Simulation summary

1. NaLaTe2 (R-3m): WC mean electron mass 0.51 m_e
2. Rb2NaAlF6 (Fm-3m), on the lattice of K2NaAlF6: mBJ mean electron mass 0.56 m_e